Simulation summary

According to TASK, an O vacancy near the interface of SiO2 on 4H-SiC(1-100) (0.4 Å into the amorphous SiO2 from interface 1, at a site bonded to 2 Si) (remark: one site in one model; one charge is only metastable; its rebonding leaves an atom further out short of a bond; involves a charge that breaks a bond of the interface's own; the same calculation in HSE06 missed its lab check) has a -1/-2 CTL referenced to the 4H-SiC VBM of 3.08 eV.
At the DFT-HSE06 level, a defect pair of tantalum substituting for zirconium and nitrogen substituting for oxygen in monoclinic ZrO2 (charge -1, spin 1/2, on the O site with 4 Zr at a mean 2.21 Å, about C1 symmetry, nucleus: Zr with 7 O at 2.05 to 2.29 Å, 3.48 Å from the atom with the most spin) (remark: hardly checked against measurements for such a metal; the isotropic part lacks core polarization) shows a ⁹¹Zr anisotropic hyperfine coupling constant b (A∥ = a + 2b) of 0.54 MHz.
At the DD-PBE0 on HSE06 geometries level, a defect pair of a hydrogen interstitial and zirconium substituting for aluminum in AlN (aluminum nitride) (charge -1, spin 1/2, about Cs symmetry, nucleus: Al with 4 N at 1.81 to 1.90 Å, 3.23 Å from the atom with the most spin, mean of 2 alike) shows a Voronoi spin population of the atom of 0.012 electrons.
At the RPBE on rescaled r²SCAN geometries level, an unsupported (110) film with a thickness of 1.19 nm, made of cubic intermetallic ScAl [Pm-3m] (5 atomic layers, 300 K, current along [001]) (remark: not checked against measurements) shows a width-normalized ballistic conductance of 6.37 G₀/nm, a Sharvin conductance per unit cross section GSh/A of 0.409 ×10¹⁵ S/m², a per-area ballistic conductance ratio (G/A)/(G/A)_bulk of 1.08 and a conductivity normalised by its bulk value at the same constant τ of 0.931.
According to DD-r²SCAN, Al on Si's site next to C on Si's site in α-quartz SiO2 [P3221] (in its lowest form at each charge) (remark: not checked against measurements) has a V_rel (q = +1, EF = VBM) of -2.6 Å3 and a relaxation volume in charge state +1 with the Fermi level at the conduction band minimum of 18.1 Å3.
According to r²SCAN+rVV10 + harmonic transition-state theory on rescaled rev-vdW-DF2 geometries and vibrations, outward diffusion of H at the Si/Ti-terminated C54-TiSi2(131) surface (axes a < b < c, the most weakly bound atom of an adsorbed layer of 9.5 H atoms/nm² (7 per cell), with the others left on the surface, from its most stable site up to 2.15 Å deep to that on the surface, no tunneling) (remark: not checked against measurements) has a log10 of the rate coefficient in 1/s at 200 °C of 11.0, a log10 of the rate coefficient in 1/s at 300 °C of 11.4 and a log10 of the rate coefficient in 1/s at 400 °C of 11.6.
According to harmonic transition-state theory on optB88-vdW//rev-vdW-DF2, surface decomposition of CH3C* to CH2C* + H* on the Al termination of Ni2Al3(10-11) (remark: the same calculation in rev-vdW-DF2 missed its lab check on barriers) has a log10 of the forward rate constant in s⁻¹ at 200 °C of 0.4, a log10 of the forward rate constant in s⁻¹ at 300 °C of 2.5, a log10 of the forward rate constant in s⁻¹ at 400 °C of 4.0 and a lg(k_rev/s⁻¹) at 300 °C, site-normalised, unit coverages of 4.4.
At the RPBE//rev-vdW-DF2 level, Si3H8 adsorbed on Si-terminated PtSi(011) (axes b < a < c) precovered with 3.8 CH2CHCH2 per nm² (1.58 nm² cell) (remark: the same calculation in rev-vdW-DF2 missed its lab check on clean surfaces) shows an adsorption energy E_ads (negative = bound) of 0.31 eV and a ΔE_ads relative to the clean surface (positive = weaker adsorption) of 0.01 eV.
At the DFT-HSE06 level, a defect pair of nitrogen substituting for oxygen and iron substituting for gallium in β-Ga2O3 (charge +1, spin 5/2, on the Ga site with 6 O at a mean 2.00 Å and the O site with 3 Ga at a mean 1.87 Å, about Cs symmetry, nucleus: O with 3 Ga at 1.82 to 2.06 Å and 1 Fe at 2.13 Å, 2.13 Å from the atom with the most spin, mean of 2 alike) shows a ¹⁷O A-tensor eigenvalue of smallest magnitude of -6.74 MHz, a ¹⁷O principal hyperfine coupling constant (middle by magnitude) of -6.86 MHz, an oxygen-17 hyperfine interaction tensor eigenvalue farthest from zero of -14.8 MHz and a core spin-polarisation contribution to A_iso(¹⁷O) of 1.79 MHz.
At the RPBE level, a single Mo adatom at a close-packed step of Al(100) (remark: the same calculation in r2SCAN+rVV10 missed its lab check on barriers; a lower site may have been missed; the adatom is metastable, as it's lower once it enters or rearranges the surface; it may sink or react before it hops; functionals disagree on its spin) shows a migration barrier along the step bottom, by hopping of 0.339 eV, an activation energy for hopping down over the step edge, starting at the upper edge of 1.716 eV and a push-out barrier for step descent, from the upper edge of 0.022 eV.
At the DFT-HSE06 level, a defect pair of a copper interstitial and yttrium substituting for hafnium in monoclinic HfO2 [P2_1/c] (in its lowest form at each charge) (remark: not checked against measurements) shows a V_rel (q = +2, EF = VBM) of 13.7 Å3, a relaxation volume in charge state +2 with the Fermi level at the conduction band minimum of 13.8 Å3, a slope of defect formation energy vs. (001) biaxial tensile strain, charge state +2, Fermi level at VBM of -260 meV/% and a dE_f/dε (uniaxial stress ∥ [100], tensile ε > 0, q = +2, EF = E_VBM) of -107 meV/%.
According to r²SCAN+rVV10//rev-vdW-DF2, solid Cr(C8H12BN)(CO)3 (C8H12BN has SMILES C1=CB2CCCCN2C=C1) (molecular crystal, space group P21/c, 4 formula units per primitive cell) (remark: the same calculation in rev-vdW-DF2 missed its lab check on differences between like compounds) has an electronic energy change on sublimation (no vibrational terms) of 124.4 kJ mol⁻¹ and a heat of sublimation at 298 K of 118.7 kJ mol⁻¹.
At the DFT-r2SCAN level, a Zn atom (bonded to 4 O; 3.70 Å from the defect) at interstitial H (charge -1; as H on metal; nearest metals Zn at 1.6 Å, Zn at 1.7 Å, In at 3.3 Å, Zn at 3.5 Å and In at 3.6 Å) in a-InZnO (In:Zn = 1:1) (remark: not checked against measurements; a learned potential made the glass; usually not the lowest form at this charge; without the cell's charged background, about 0.2 eV higher per unit of positive charge; with the core hole its sign may differ) shows an initial-state ΔBE(Zn 1s) vs. the Zn mean in the defect-free film of -0.12 eV and an initial-state Zn 1s core-level binding energy shift relative to the same atom in the defect-free structure of -0.15 eV.
According to DFT-HSE06, arsenic substituting for oxygen in rhombohedral ZnInGaO4 (zinc indium gallium oxide) [R3m] (ordered model, (1 Ga + 3 Zn)-coordinated O site, charge -1) (remark: its small supercell probably lowers the symmetry) has a distance between As and its 3 nearest Zn neighbours of 2.26 Å, a force constant k of the As–Zn stretch (3 nearest Zn atoms) of 10.4 eV/Å², a d(As–Ga) to the closest Ga atom of 2.29 Å and a bond-stretching force constant k between As and its nearest Ga neighbor of 11.3 eV/Å².
At the r²SCAN+rVV10 level, the etch step (*Ge)(*Si)(*SiF)GeF + F2(g) → (*Si)(*SiF)GeF2 + *GeF (F2 breaking the Ge-Ge back bond) on Si0.5Ge0.5(100)-(2×1), with one F on each dimer atom (at the Ge that starts bonded to F at 1.75, Si at 2.40, Si at 2.47 and Ge at 2.43 Å, whose 2.43 Å bond breaks, 1.22 nm² cell) (remark: one random arrangement of the alloy) shows a change in outward dipole moment per cell after the reaction step and removal of any gaseous product, relative to the surface before the step of -0.14 e Å.
At the G0W0@ωB97X-D3(BJ)//ωB97X-D3(BJ) level, gaseous Sb(OEt) (name: ethoxoantimony) (remark: not checked against measurements) shows an ionization energy of occupied level 13, counted from the highest, degenerate levels grouped of 17.0 eV, an ionization energy of occupied level 14, counted from the highest, degenerate levels grouped of 17.6 eV, an ionization energy of occupied level 15, counted from the highest, degenerate levels grouped of 20.5 eV, an ionization energy of occupied level 16, counted from the highest, degenerate levels grouped of 24.1 eV and an ionization energy of occupied level 17, counted from the highest, degenerate levels grouped of 30.3 eV.